First-principles data

Si2CN4 in Aea2, #41, Si-site Mg (Mg_Si) by HSE06 (remark: this charge state isn't settled) => Mg–N nearest-neighbour bond length for charge +4 1.94 Å, off-center displacement of Mg (charge state +4) 3.64 Å, Mg–N nearest-neighbour bond length for charge +2 1.94 Å, off-center displacement of Mg (charge state +2) 3.63 Å, Mg–N nearest-neighbour bond length for charge 0 1.92 Å, off-center displacement of Mg (charge state 0) 0.30 Å
Al7BN8 in Cm, #8, Al-site Mg (Mg_Al), an ordered alloy, on the 4b site with 4 N neighbours at a mean 1.90 Å by DD-RSH-CAM => Mg–N nearest-neighbour bond length for charge -1 1.98 Å, off-center displacement of Mg (charge state -1) 0.02 Å
β-Si3N4 in P63/m, interstitial Mg by r²SCAN => Mg–N nearest-neighbour bond length for charge 0 2.06 Å
YAl3N4 in Cm, #8, Mg interstitial defect (Mg_i), an ordered alloy by r²SCAN => Mg–N nearest-neighbour bond length for charge +2 2.10 Å, Mg–N nearest-neighbour bond length for charge 0 2.09 Å
GaAl7N8 in Cm, #8, Ga-site Mg (Mg_Ga), an ordered alloy by HSE06 => Mg–N nearest-neighbour bond length for charge 0 1.99 Å, off-center displacement of Mg (charge state 0) 0.11 Å, Mg–N nearest-neighbour bond length for charge -1 2.02 Å, off-center displacement of Mg (charge state -1) 0.02 Å
Ta3N5 in Cmcm, #63, Ta-site Mg (Mg_Ta), on the 8f site with 6 N neighbours at a mean 2.09 Å by DD-RSH-CAM (remark: this charge state isn't settled) => Mg–N nearest-neighbour bond length for charge +1 2.05 Å, off-center displacement of Mg (charge state +1) 0.22 Å, Mg–N nearest-neighbour bond length for charge 0 2.05 Å, off-center displacement of Mg (charge state 0) 0.21 Å, Mg–N nearest-neighbour bond length for charge -3 2.06 Å, off-center displacement of Mg (charge state -3) 0.04 Å